Calculated properties

[DFT-r2SCAN] cubic LaScGa2(110) surface in Fm-3m, 10.0 Å film: density of states within about 0.2 eV of the Fermi energy = 0.776 states/eV per atom
[DFT-HSE06] tetragonal Mn4Co3Ni in I4/mmm: density of states within about 0.2 eV of the Fermi energy = 0.605 states/eV per atom, spin polarization near EF = -70.98 %, largest atomic spin magnetic moment = 3.632 Bohr magnetons
[r2SCAN+D3(BJ)-ATM] tetragonal Ti4Mo in I4/m: density of states within about 0.2 eV of the Fermi energy = 1.484 states/eV per atom
[DFT-r2SCAN] tetragonal Ir3Ni(100) surface in I4/mmm, 5.6 Å film: density of states within about 0.2 eV of the Fermi energy = 1.397 states/eV per atom
[PBEsol+SOC] trigonal La2Fe3 in P-3m1: density of states within about 0.2 eV of the Fermi energy = 1.091 states/eV per atom, largest atomic spin magnetic moment = 1.626 Bohr magnetons, highest atom-resolved orbital moment mL in absolute value = 0.044 Bohr magnetons
[DFT-r2SCAN] tetragonal ZrTiPd(101) surface in P4/mmm, 12.2 Å film: density of states within about 0.2 eV of the Fermi energy = 0.906 states/eV per atom
[r2SCAN+D3(BJ)-ATM] monoclinic Sr2Pt2In(100) surface in C2/c, 9.9 Å film: density of states within about 0.2 eV of the Fermi energy = 0.490 states/eV per atom
[DFT (LDA)] trigonal Sr2CaAg3(10-10) surface in P-3m1, 9.3 Å film: density of states within about 0.2 eV of the Fermi energy = 0.655 states/eV per atom
[DFT (LDA)] Y3Ru2Zn in P4/mmm, (110) surface, 9.6 Å film (remark: doubtful): density of states within about 0.2 eV of the Fermi energy = 0.814 states/eV per atom
[DFT (LDA)] CoSe2, (100) film, about 9 Å thick, with Te for the outermost Se: density of states within about 0.2 eV of the Fermi energy = 0.582 states/eV per atom
[DFT-PBEsol] MgAuIn, (110) film, about 9 Å thick, with Ag for the outermost Au: density of states within about 0.2 eV of the Fermi energy = 0.416 states/eV per atom
[DFT-HSE06] hexagonal ZrCu3(0001) surface in P63/mmc, 6.3 Å film: density of states within about 0.2 eV of the Fermi energy = 0.729 states/eV per atom
[PBEsol+SOC] NdRh2B2C in I4/mmm: density of states within about 0.2 eV of the Fermi energy = 1.251 states/eV per atom, largest atomic spin magnetic moment = 2.835 Bohr magnetons, highest atom-resolved orbital moment mL in absolute value = 2.533 Bohr magnetons
[WC] orthorhombic SrNi4P2(100) surface in Cmmm, 9.7 Å film: density of states within about 0.2 eV of the Fermi energy = 0.757 states/eV per atom
[DFT (LDA)] Mg2NiGa3, (010) film, about 8 Å thick (on the ordered crystal's own axes), with Li for the outermost Mg (remark: doubtful): density of states within about 0.2 eV of the Fermi energy = 0.374 states/eV per atom
[DFT-PBEsol] orthorhombic Ta2Ti3C5 in Immm: density of states within about 0.2 eV of the Fermi energy = 0.280 states/eV per atom, shear modulus (VRH average) = 218.9 GPa, Young's modulus E in the Hill approximation = 528.0 GPa, Poisson's ratio νH in the Hill approximation = 0.206, longitudinal sound velocity vl (polycrystalline) = 8.070 km/s, vt (polycrystal) = 4.911 km/s